compound  case  method  remark  areal density of contacts from the film's O to the electrode's B [per nm²]  shortest length of contacts from the film's O to the electrode's B [Å]  mean length of contacts from the film's O to the electrode's B [Å]  areal density of contacts from the film's Zr to the electrode's B [per nm²]  shortest length of contacts from the film's Zr to the electrode's B [Å]  mean length of contacts from the film's Zr to the electrode's B [Å]
short-circuited TiB2(0001)/Pca2_1-ZrO2(001)/TiB2(0001) heterostructure with each electrode terminated by its B plane  8 cation planes thick, AlB2-type TiB2 strained to fit the film, abrupt single-domain model, polarization counted from cubic fluorite, at the interface that the polarization points toward  r2SCAN+rVV10  not checked against measurements; the film reconstructed here  5.0  1.52  1.52  30.0  2.50  2.72